First-principles data

## Zn₂MgO₃ (space group Cmc2₁, No. 36), -3% (001) biaxial strain
DFT (LDA) results
conduction-band effective mass: 0.24 m_e

## BiMgRb (space group P4/nmm, No. 129)
revTPSS results
conduction-band effective mass: 0.07 m_e

## SnZrMg₄O₈ (space group P2/m, No. 10), +3% (001) biaxial strain
DFT-r2SCAN results
conduction-band effective mass: 0.42 m_e

## Ta₂ScLaO₈ (space group Cm, No. 8)
DFT-r2SCAN results
conduction-band effective mass: 1.51 m_e

## Zn₃HgCdS₅ (space group R3m, No. 160)
DFT-PBEsol results
conduction-band effective mass: 0.11 m_e

## Ga₄TeSe₂S (space group R3m, No. 160), ε = -2.25% along [112̄0], all other strain components zero
PBE+D3(BJ) results
remark: doubtful: the gap is so narrow that the bands may be inverted
conduction-band effective mass: 0.12 m_e

## NiLiCsF₆ (space group F4̄3m, No. 216)
mBJ results
conduction-band effective mass: 7.57 m_e

## MgGeO₃ (space group P4mm, No. 99), pressure: 0.5 GPa
DFT-r2SCAN results
conduction-band effective mass: 0.26 m_e